Calculated properties

Task: estimate the rSCAN result for In3Ga2AlP6 [Pm, monoclinic].
Answer: directionally averaged hole effective mass (harmonic mean) 0.254 m0

Q: What does LDA give for hcp Ar [P63/mmc]?
A: The directionally averaged hole effective mass (harmonic mean) is 2.009 m0.

Task: estimate the rVV10 result for C5H12S4 [I-4, tetragonal] (remark: doubtful).
Answer: directionally averaged hole effective mass (harmonic mean) 3.181 m0

Task: estimate the GGA-PBEsol result for AgHS [Pmc21, orthorhombic].
Answer: directionally averaged hole effective mass (harmonic mean) 0.589 m0

Task: estimate the GGA-PBEsol result for Cd3Zn5S4Se4 [P3m1, trigonal] (at 4 GPa).
Answer: directionally averaged hole effective mass (harmonic mean) 0.350 m0

Q: What does rev-vdW-DF2 give for Al2CF2 [R-3m, rhombohedral] (remark: doubtful)?
A: The directionally averaged hole effective mass (harmonic mean) is 0.566 m0.

Task: estimate the GGA-PBEsol result for ZrGeSiN4 [Imma, orthorhombic] (+1% biaxial strain in the (001) plane, other dimensions held) (remark: doubtful).
Answer: directionally averaged hole effective mass (harmonic mean) 0.728 m0

Task: estimate the r²SCAN result for KBa2BiO5 [Immm] (-1.5% biaxial strain in the (010) plane) (remark: doubtful).
Answer: directionally averaged hole effective mass (harmonic mean) 1.832 m0

Q: What does rMS-RPBEl give for C2H4O2 [Pna21] (remark: doubtful)?
A: The directionally averaged hole effective mass (harmonic mean) is 4.944 m0.

Task: estimate the LDA result for PbCO3 [Pmmn, orthorhombic] (at 4 GPa) (remark: doubtful).
Answer: directionally averaged hole effective mass (harmonic mean) 2.381 m0

Q: What does GLLB-SC give for Y2SnTe4 [Cm, monoclinic] (at 2 GPa)?
A: The directionally averaged hole effective mass (harmonic mean) is 0.609 m0.

Task: estimate the LDA result for Pb4Zr3O10 [I4/mmm].
Answer: directionally averaged hole effective mass (harmonic mean) 0.609 m0

Task: estimate the LAK result for CrGe2 [P6222, hexagonal].
Answer: directionally averaged hole effective mass (harmonic mean) 1.594 m0

Q: What does r²SCAN give for BaSiBr6 [Fm-3m, cubic] (remark: doubtful)?
A: The directionally averaged hole effective mass (harmonic mean) is 2.073 m0.

Task: estimate the GGA-PBEsol result for MgZn7S4Se4 [P3m1, trigonal].
Answer: directionally averaged hole effective mass (harmonic mean) 0.382 m0

Task: estimate the r²SCAN result for LaMgPO [R-3m, rhombohedral].
Answer: directionally averaged hole effective mass (harmonic mean) 0.718 m0

Q: What does HSE06 give for Ca2Cu2Cr2TeS5 [Pm, monoclinic] (remark: doubtful)?
A: The directionally averaged hole effective mass (harmonic mean) is 1.130 m0.

Q: What does AM05+U give for CaLaPTe [R3m]?
A: The directionally averaged hole effective mass (harmonic mean) is 0.363 m0.

Q: What does r²SCAN give for Lu3O4Br [P4/mmm, tetragonal] (remark: doubtful)?
A: The directionally averaged hole effective mass (harmonic mean) is 1.175 m0.

Q: What does GGA-PBEsol give for α-B (+2.4% biaxial strain in the (11-20) plane)?
A: The directionally averaged hole effective mass (harmonic mean) is 0.289 m0, the strain energy E_s is 12.07 meV atom⁻¹ and the mean in-plane stress σ_∥ (positive = tensile) is 12.55 GPa.
Experimentally, unstrained B (β-rhombohedral, R-3m) has a hole mass of 1.8 m_e.

Task: estimate the LDA result for Ca2ZrPdO6 [Fm-3m, cubic].
Answer: directionally averaged hole effective mass (harmonic mean) 1.784 m0

Task: estimate the GGA-PBEsol result for RbAsS3 [Immm] (remark: doubtful).
Answer: directionally averaged hole effective mass (harmonic mean) 0.868 m0

Task: estimate the SOGGA result for Ga4Al3As7 [R3, rhombohedral] (at 6 GPa).
Answer: directionally averaged hole effective mass (harmonic mean) 0.188 m0

Q: What does PBEsol+D3 give for HgIn2S4 [I-4, tetragonal]?
A: The directionally averaged hole effective mass (harmonic mean) is 0.292 m0, the VRH shear modulus G is 17.15 GPa, the aggregate Young's modulus Y (VRH) is 44.86 GPa, the elastic stiffness c11 is 49.93 GPa and the elastic stiffness c12 is 32.53 GPa.